| Compound | Space group | System | Method | Result |
|---|---|---|---|---|
| Al<sub>4</sub>PSbAs<sub>2</sub> | #82 | biaxially strained by +1.6% in the (001) plane | GFN1-xTB (tight binding) | V/N 22.6 Å³ per atom |
| MoTaS<sub>2</sub>Se<sub>2</sub> | #156 | under biaxial strain of -2.25% in the (0001) plane, other dimensions fixed | PBE+D3(BJ) | average DOS within approximately ±0.2 eV of the Fermi level 0.443 states/eV per atom; strain energy 15.87 meV atom⁻¹; avg. in-plane stress (+ = tension) -5.913 GPa |